Calculated properties

Si: the Si(001) surface with 1 C, 1 O and 1 H added, structure 824f96
functional: r2SCAN
energy relative to the initial configuration: -1.75 eV

HfO2: monoclinic HfO2 with 2 Al and 2 H added, and 2 Hf and 1 O removed, in charge state +2, structure fd29f0
functional: PBEsol
energy relative to the initial configuration: 0.21 eV